First-principles data

## HfSiO<sub>4</sub> in the amorphous state, reaction Hf-O + H2S → Hf-SH + H-O of one molecule with one Hf-O bond, one typical reaction site, bond length 2.07 Å, first shell of the attacked Hf: 6 O, of the leaving O: 1 Si and 2 Hf at 100° and 141° to the bond
rev-vdW-DF2 on r²SCAN+rVV10 geometries results
remark: the same calculation in r2SCAN+rVV10 missed its lab check on reaction energies; a learned potential made the glass; other bonds change too; the search is unsure in glasses with a metal; the attacked bond doesn't fully break
energy change on reaction, starting from the free gas and the gas-free glass (negative when favoured): 0.93 eV

## beta-silicon nitride, B<sub>Si</sub>-C<sub>Si</sub> pair, N↑ − N↓ equivalent to 2 μB at q = +1 and 1 μB at q = 0, higher-lying local minimum at q = 0
r²SCAN results
remark: from an extrapolated curve; such barriers missed their lab check, and real ones can be far lower
Marcus barrier for hole capture in charge state 0: 0.08 eV

## CF<sub>3</sub>C(O)O* → CF<sub>2</sub>C(O)O* + F* on Ir(111) already carrying 5.8 × 10¹⁴ O adatoms/cm², slab cell with a surface area of 1.03 nm²
optB88-vdW//rev-vdW-DF2 results
remark: not checked against measurements
reaction energy at infinite separation of the adsorbed species: 0.63 eV

## the aqueous cleavage of the Si-O bond of Si(CH2NH2)(OH)2-OSiH3 (a cluster model of a low-k film or a silane's monolayer) by F⁻, 3 further explicit waters, etchant at 1 mol/L, associative path
PBE0-D3(BJ)/SMD//B3LYP-D4 results
remark: this method missed its lab check
G(reactant complex) − G(separated reactants) at 25 °C: 6.2 kJ/mol
activation free energy from the separated reactants to the first transition state (Si–F bond formation) at 25 °C: 36.8 kJ/mol
relative Gibbs energy of the intermediate adduct (25 °C, separated reactants taken as zero): 29.3 kJ/mol
ΔG of TS2 vs. separated reactants (Si–O cleavage, 25 °C): 56.6 kJ/mol
G(product complex) − G(separated reactants) at 25 °C: 17.6 kJ/mol

## monoclinic hafnium oxide, Pd<sub>Hf</sub>, charge -3, spin 1/2, about C1 symmetry, nucleus: O with 3 Hf at 2.05 to 2.17 Å and 1 Pd at 2.12 Å, 2.12 Å from the atom with the most spin
r²SCAN on HSE06 geometries results
remark: in a test radical the isotropic part was over 25% off the all-electron value
¹⁷O Fermi contact term: -35.7 MHz
A<sub>dip</sub>(¹⁷O) (A∥ = A<sub>iso</sub> + 2A_dip): -6.50 MHz

## Zn on Al's site near the interface of amorphous Al2O3 on amorphous InGa3Zn2O8, 2.0 Å into the amorphous Al2O3 from interface 2, at a site bonded to 4 O, Fermi level at the VBM of amorphous InGa3Zn2O8, against hcp Zn and fcc Al
HSE06 results
remark: one site in one model; a hybrid's energy for a metal is a doubtful reference; not checked against measurements
ΔH<sub>f</sub> (q = 0): 5.47 eV
ΔH<sub>f</sub> (q = -1): 7.02 eV

## Si<sub>2</sub>Cl<sub>6</sub>* → 2 SiCl<sub>3</sub>* on Si-terminated tetragonal MoSi<sub>2</sub>(112) with 19.4 Mo/nm² preadsorbed, slab cell with a surface area of 1.24 nm²
optB88-vdW//rev-vdW-DF2 results
remark: the same calculation in rev-vdW-DF2 missed its lab check on clean surfaces' barriers; the clean surface's value is doubtful; only an estimate, as no saddle converged; a reactant or product has no intact minimum; it binds differently on the clean surface
transition-state destabilisation relative to the clean surface, both energies referenced to the gas (positive = less stable): -1.19 eV

## alpha-alumina (R-3c), Cr<sub>Al</sub>, charge -2, spin 5/2, about C3 symmetry, nucleus: O with 4 Al at 1.84 to 1.99 Å, 3.14 Å from the atom with the most spin, mean of 3 alike
r²SCAN on HSE06 geometries results
remark: in a test radical the isotropic part was over 25% off the all-electron value
¹⁷O Fermi contact term: -1.51 MHz
A<sub>dip</sub>(¹⁷O) (A∥ = A<sub>iso</sub> + 2A_dip): -0.46 MHz

## Si<sub>52</sub>N<sub>56</sub>H<sub>16</sub> model of Si-rich a-SiN:H with 13% hydrogen content, reaction Si-H + HBr → Si-Br + H2 of one molecule with one Si-H bond, at one 1.49 Å bond picked as typical, with the attacked Si bonded to 2 H and 2 N, and the leaving H to 1 Si, at the transition state
r²SCAN+rVV10 results
remark: the glass is a bond-switching model
imaginary vibrational frequency with the remaining glass atoms frozen: 299 cm⁻¹
Si(attacked)–H(leaving) distance: 1.69 Å
distance between the attacked Si and the Br of the molecule: 2.89 Å
separation between the incoming molecule's Br and the transferred H: 1.80 Å
H(leaving)–H(transferred) distance: 0.90 Å

## pristine Ag(111) surface, etch step CF4(g) → CF3 (on 1 Ag) + F (on 3 Ag) (CF4 breaking its C-F bond), 1.15 nm² slab cell
rev-vdW-DF2//r²SCAN+rVV10 results
remark: not checked against measurements
activation energy E<sub>a</sub>, referenced to the adsorbed state: 1.95 eV
apparent activation barrier relative to the separated reactants: 1.83 eV
reverse reaction barrier: 1.10 eV
overall barrier (largest rise from any state to a later one): 1.95 eV

## InAlP2 (P-4m2) with Ge on 6.25% of the In sites (6.8×10²⁰ cm⁻³), ordered alloy, periodic array of neutral dopants, at the undoped r2SCAN lattice, no spin-orbit coupling
LAK on r²SCAN geometries results
remark: not checked against measurements
energy of the conduction-band valley on the Γ→Z line at 0.21 of its length relative to the CB minimum, undoped host: 0.137 eV
Δ(E<sub>valley</sub> − E<sub>CBM</sub>) on doping for the conduction valley at fraction 0.21 from Γ toward Z: 0.060 eV
conduction valley energy at R relative to the CB edge, undoped host: 0.323 eV

## the reaction AlCl3I* → AlCl3* + I* on Al/Cu-terminated η2-CuAl(001) (axes b < c < a)
harmonic transition-state theory on optB88-vdW//rev-vdW-DF2 results
remark: the same calculation in rev-vdW-DF2 missed its lab check on barriers
log10 of the forward rate coefficient in s⁻¹ at 200 °C: 11.5
log10 of the forward rate coefficient in s⁻¹ at 300 °C: 11.6
log10 of the forward rate coefficient in s⁻¹ at 400 °C: 11.7
log10 of the backward rate constant in site⁻¹ s⁻¹ at 300 °C and unit coverages: 8.1

## amorphous In-Ga-O with In:Ga = 1:5, Ga atom (bonded to 5 O; 3.92 Å from the defect) at an O vacancy holding one H (charge -1; as H on metal; the missing O was bonded to 1 In and 2 Ga; nearest metals Ga at 1.4 Å, Ga at 1.6 Å, In at 2.4 Å, Ga at 2.9 Å and Ga at 3.4 Å)
LAK on r²SCAN geometries results
remark: such values missed their lab check; a learned potential made the glass; metals trap two of the electrons, and in HSE06 such forms are almost never as stable as charge +1
quadrupole interaction constant C_Q of the ⁷¹Ga nucleus: -10.9 MHz

## amorphous In-Ga-O with In:Ga = 1:2, O atom (bonded to 2 In and 1 Ga at 1.88 to 2.06 Å), sample 3, generated by quenching, no defect introduced
r²SCAN results
remark: such values missed their lab check; a learned potential made the glass
¹⁷O quadrupole coupling C_Q (eQV_zz/h): 5.43 MHz
EFG asymmetry parameter η: 0.88

## 4H-SiC (P63mc), interstitial As, 4H polytype, charge +5, no free-carrier scattering, 1e20 defects/cm³
r²SCAN + T-matrix and Boltzmann transport results
remark: this method missed its lab check on dopants that give free carriers; the defect's scattering is probably a little low
avg. phonon-defect relaxation rate 1/τ<sub>def</sub> (f = 2 THz): 0.62 ns⁻¹
avg. phonon-defect relaxation rate 1/τ<sub>def</sub> (f = 3 THz): 3.4 ns⁻¹
avg. phonon-defect relaxation rate 1/τ<sub>def</sub> (f = 4 THz): 13 ns⁻¹
avg. phonon-defect relaxation rate 1/τ<sub>def</sub> (f = 6 THz): 160 ns⁻¹
avg. phonon-defect relaxation rate 1/τ<sub>def</sub> (f = 8 THz): 250 ns⁻¹
avg. phonon-defect relaxation rate 1/τ<sub>def</sub> (f = 12 THz): 260 ns⁻¹

## amorphous 5:1:6 indium-gallium-zinc oxide, O atom (bonded to 1 In, 1 Ga and 2 Zn; 3.53 Å from the defect) at an O vacancy (charge +2; the missing O was bonded to 2 In and 2 Zn; nearest metals Zn at 2.2 Å, In at 2.2 Å, Zn at 2.6 Å, In at 2.6 Å and Ga at 3.3 Å)
r²SCAN results
remark: not checked against measurements; a learned potential made the glass; without the cell's charged background, about 0.2 eV higher per unit of positive charge; with the core hole its sign may differ
initial-state contribution to the O 1s binding energy shift from the average over O atoms in the defect-free film: 0.58 eV
initial-state contribution to the O 1s binding energy shift, referenced to the same atom with no defect present: 0.57 eV

## BN (F-43m), vanadium (V, which isn't a vacancy) on B's site, net spin 1 μB at charge +1 and 2 μB at charge 0
DD-r²SCAN results
remark: such barriers missed their lab check, and real ones can be far lower
classical hole-capture energy barrier from the crossing of the configuration-coordinate curves, initial charge 0: 1.40 eV
Marcus barrier for hole capture in charge state 0: 1.14 eV

## GeS<sub>2</sub> in the amorphous state, reaction Ge-S + NH3 → Ge-NH2 + H-S of one molecule with one Ge-S bond, encounter complex before reaction at one typical 2.22 Å bond, first shell of attacked Ge: 4 S, of departing S: 2 Ge, angle at S 100°
r²SCAN+rVV10 results
remark: a learned potential made the glass; other bonds change too
Bader charge on the attacked Ge atom: 1.39 e
Bader charge on the leaving S atom: -0.69 e
Bader charge on the N atom of the molecule: -1.29 e
q<sub>Bader</sub>(transferred H): 0.46 e

## reaction MoCp2Cl2* + H* → MoCp2Cl* + HCl* on Mo(110)
harmonic transition-state theory on rev-vdW-DF2 results
remark: this method missed its lab check on barriers; an adsorbate's ring lies on the surface, and has nearly left its metal; the barrier may be far too high, as the path may not begin at the reactant's lowest pose; the path's real top is probably higher; probably too high; only an estimate, as no saddle converged
log10 of the backward rate constant in site⁻¹ s⁻¹ at 300 °C and unit coverages: -22.0

## single Pt adatom at a close-packed step on the Nb(110) surface
transition-state theory on PBEsol results
remark: the same calculation in r2SCAN+rVV10 missed its lab check on barriers; the prefactor is assumed, and may be tenfold off
per-path rate constant for interlayer exchange down the step at 25 °C: 110 s⁻¹
per-path rate constant for interlayer exchange down the step at 100 °C: 11000 s⁻¹
per-path rate constant for interlayer exchange down the step at 250 °C: 2.2e+06 s⁻¹
per-path rate constant for interlayer exchange down the step at 400 °C: 4.2e+07 s⁻¹

## bixbyite indium oxide, H<sub>i</sub>-O<sub>i</sub> pair, N↑ − N↓ equivalent to 0 μB at q = +1 and 1 μB at q = 0, higher-lying local minimum at q = +1
HISS results
remark: one charge is never the lowest (negative U); this method missed its lab check
donor level (+/0) above E<sub>v</sub>: 2.24 eV
donor ionization energy (+/0): 1.31 eV

## monoclinic gallium oxide, Hf<sub>Ga</sub>-v<sub>Ga</sub> pair, charge 0, spin 1, on the Ga site with 4 O at a mean 1.84 Å and the Ga site with 4 O at a mean 1.84 Å, about C2h symmetry, nucleus: Ga with 4 O at 1.82 to 1.86 Å, 4.28 Å from the atom with the most spin, mean of 2 alike
r²SCAN on HSE06 geometries results
remark: the isotropic part lacks core polarization; in a test radical the isotropic part was over 25% off the all-electron value
A<sub>iso</sub>(⁶⁹Ga): -2.89 MHz
dipolar hyperfine coupling T(⁶⁹Ga) (A∥ = A<sub>iso</sub> + 2T): 0.14 MHz

## Ru(0001), with a full layer of H in fcc hollows, C atom (in C8H23N2Si; bonded to 3 H and C; 4.0 Å above the adsorbate-free surface's top heavy atom; one of 2 alike) of reacted SiH2(NEt2)2 (turned into C8H23N2Si (with H from the slab, on Ru)), coverage 0.63 per nm²
r²SCAN on r²SCAN+rVV10 geometries results
remark: other products may be lower
initial-state Bader charge of C (no core hole): 0.01 e
spread of the C 1s initial-state shifts across like atoms (highest minus lowest): 0.08 eV

## Co(CH<sub>2</sub>CHCH<sub>2</sub>)(CO)<sub>3</sub>* → Co(CH<sub>2</sub>CHCH<sub>2</sub>)(CO)<sub>2</sub>* + CO* on CoSi<sub>2</sub>(111) with Si termination and a N(CH<sub>3</sub>)<sub>2</sub> precoverage of 2.7 per nm², slab cell with a surface area of 1.49 nm²
optB88-vdW//rev-vdW-DF2 results
remark: the same calculation in rev-vdW-DF2 missed its lab check on clean surfaces' barriers; the path may rise further; only an estimate, as no saddle converged
intrinsic activation energy of the surface step, from the adsorbed reactant: 0.38 eV

## an extra Na atom in amorphous HfSiO4, charge +1, Fermi level at mid-gap, mean over cells' lowest sites
PBEsol on r²SCAN geometries results
remark: not checked against measurements; a learned potential made the glass; the glass settled further in some cells
solution energy referenced to bulk Na: -2.43 eV
formation energy with μ_Na set to the energy of an isolated Na atom: -3.59 eV

## zinc sulfide (P6<sub>3</sub>mc), wurtzite-type, stretched along [0001] with transverse and shear stresses relaxed to zero
r²SCAN results
interatomic distance of the most elongated Zn-S neighbor pair at 12.5% strain in tension: 2.581 Å
interatomic distance of the most elongated Zn-S neighbor pair at 13.3% strain in tension: 2.621 Å
interatomic distance of the most elongated Zn-S neighbor pair at 15% strain in tension: 2.708 Å

## rutile GeO2 (P42/mnm), La on Ge's site
HSE06 results
remark: this charge state isn't settled
shortest La–O separation, defect charge +1: 2.20 Å
distance of the La atom from the lattice site, charge +1: 0.47 Å

## fluorinated rutile TiO2(110), with 5.2 terminal F and 5.2 bridging F per nm², surface Ti atom (bonded to 4 O and 2 F, and to O of the adsorbate; 1.5 Å below the adsorbate-free surface's top heavy atom) beside intact adsorbed MeOH, coverage 0.87 per nm²
HSE06 ΔSCF on r²SCAN+rVV10 geometries results
remark: its lab check passed, but had no case like this; one of several forms of this termination; the surface is metastable, as it has a lower form; its calibration, in a metal, may not carry over; less sure, as electrons probably drifted into a level that the hole pulls down; functionals disagree widely; less sure for a transition metal in a compound
Ti 2p3/2 BE (vs. E<sub>vac</sub> of the adsorbate-free surface, one-point calibration to experiment): 466.31 eV

## the gas-phase abstraction AlF3 + GeH3 → AlF2 + GeH3F
ωB97X-D3(BJ) results
activation entropy ΔS‡ at 298 K and 1 bar for the doublet pathway from isolated reactants: -139.2 J/(mol K)
ΔE<sub>ZPE</sub> (doublet TS minus separated reactants): 8.3 kJ/mol

## a-InGaZnO<sub>4</sub> at a low density of 5.24 g/cm³, O atom (bonded to 2 In, 1 Ga and 1 Zn; 3.84 Å from the defect) at an O vacancy (charge +2; the missing O was bonded to 1 In, 1 Ga and 1 Zn; nearest metals Ga at 2.4 Å, In at 2.5 Å, Zn at 2.6 Å, Ga at 2.8 Å and Zn at 3.3 Å)
r²SCAN results
remark: not checked against measurements; a learned potential made the glass; without the cell's charged background, about 0.2 eV higher per unit of positive charge; with the core hole its sign may differ
initial-state contribution to the O 1s binding energy shift from the average over O atoms in the defect-free film: 0.39 eV
initial-state contribution to the O 1s binding energy shift, referenced to the same atom with no defect present: 0.18 eV

## ZB indium phosphide, In<sub>P</sub>, charge -1, spin 1/2, about Cs symmetry, nucleus: In with 3 P at 2.56 to 2.61 Å and 1 In at 2.65 Å, 2.65 Å from the atom with the most spin, mean of 2 alike
r²SCAN on HSE06 geometries results
remark: the isotropic part lacks core polarization; in a test radical the isotropic part was over 25% off the all-electron value
A<sub>iso</sub>(¹¹⁵In): 148 MHz
axial hyperfine parameter b for indium-115 (with A∥ = a + 2b): 19.1 MHz

## F_O defect in a-In-Ga-Zn-O with a cation ratio of In:Ga:Zn = 4:2:3
HISS results
remark: a learned potential made the glass; not checked against measurements; a lower hop is often missed; one hop doesn't show how mobile it is
σ(E<sub>a</sub>) over sites, lowest single hop of F, q = +1: 0.41 eV